DFT results

Within RPA@r²SCAN, antiperovskite Ti3AlC is found to have an energy of formation of -0.62 eV per atom. CGeSi (space group C2/m) was studied in r²SCAN, where its energy of formation equals 0.38 eV per atom. Within PET-OMat-S (machine-learned potential), Ca2ReNi2 (space group C2/m) is found to have an energy of formation of 0.10 eV per atom. Y2SbTe (space group R-3m) was studied in HSE06, where its energy of formation equals -1.52 eV per atom. Within r²SCAN, BaLa3 (space group P4/mmm) is found to have an energy of formation of 0.08 eV per atom. Within SCAN, Ni2CuIn (space group Fm-3m) is found to have an energy of formation of -0.03 eV per atom. Within PET-MAD-S 1.6 (machine-learned potential), In3Ga2AsP4 (space group Imm2) is found to have an energy of formation of -0.40 eV per atom. Nb2MoO8 (space group Cm) was studied in mBEEF, where its energy of formation equals -2.65 eV per atom. Sc2Au2CuAg (space group I4/mmm) was studied in r²SCAN+SOC, where its energy of formation equals -0.61 eV per atom. Within r²SCAN+SOC, V4Cu2CN (space group P-3m1) is found to have an energy of formation of -0.45 eV per atom. SrCaAuGa (space group R3m) was studied in SevenNet-l3i5 (machine-learned potential), where its energy of formation equals -0.57 eV per atom. TiAlC2 (space group P-6m2) was studied in RPA@r²SCAN, where its energy of formation equals -0.04 eV per atom. Within r²SCAN, Ca2AuP (space group Fm-3m) is found to have an energy of formation of -1.04 eV per atom. Within PET-OMAD-S (machine-learned potential), HgSnS (space group Pmn21) is found to have an energy of formation of -0.27 eV per atom. Within PBEsol, BeCu2GeTeSe3 (space group P1) is found to have an energy of formation of -0.30 eV per atom. Within HSE06, Ga4AlInN4SbP (space group Cm) is found to have an energy of formation of -0.15 eV per atom. SrCu2SiTe4 (space group I222) was studied in PBEsol (remark: doubtful: it relaxed to a cell whose proportions differ from the given one's by over 8%), where its energy of formation equals -0.38 eV per atom. Within PBEsol, Al2SSe2 (space group Imm2) is found to have an energy of formation of -0.88 eV per atom. Within PET-OMat-S (machine-learned potential), Ti2Nb2VFe (space group C2/m) is found to have an energy of formation of 0.01 eV per atom. ordered Sr0.5Ba0.5O (space group I41/amd) was studied in SOGGA11, where its energy of formation equals -2.07 eV per atom. AgInSn (space group Cm) was studied in PET-OMat-S (machine-learned potential), where its energy of formation equals 0.04 eV per atom. Within PBEsol, In4BP3Sb2 (space group Cm) is found to have an energy of formation of -0.01 eV per atom. Within r²SCAN, Ag5Cu (space group Pmmm) is found to have an energy of formation of 0.06 eV per atom. BaZrN2 (space group P4/nmm) was studied in LDA, where its energy of formation equals -1.61 eV per atom. Within BLYP, ScHfTaO6 (space group P42nm) (remark: doubtful: it includes the strain energy of another functional's geometry) is found to have an energy of formation of -3.47 eV per atom. Within SevenNet-0 (machine-learned potential), BeCd2Te3 (space group Cc) is found to have an energy of formation of -0.43 eV per atom. Within r²SCAN, AgGa2PSe2 (space group I-4m2) is found to have an energy of formation of -0.51 eV per atom. K2SrNi2S4 (space group C2/m) was studied in PBEsol, where its energy of formation equals -0.99 eV per atom. Measurements on AlAs (F-43m) find a formation enthalpy of -27.8 kcal/mol (298 K). wurtzite AlAs (space group P63mc) was studied in r²SCAN, where its energy of formation equals -0.63 eV per atom. TaCo (space group Cmcm) was studied in BEEF-vdW, where its energy of formation equals -0.21 eV per atom. HfNb3C4 (space group Cmmm) was studied in r²SCAN-L, where its energy of formation equals -0.79 eV per atom. V2MoRh (space group Fm-3m) was studied in r²SCAN+SOC, where its energy of formation equals -0.25 eV per atom.